Computed values

formula; symmetry; method; ρλ along the worst axis [×10⁻¹⁶ Ω m²]; transport spin polarization Pt [%]
RhY4Se2; Cmcm, No. 63; r²SCAN+rVV10; 53.8; 21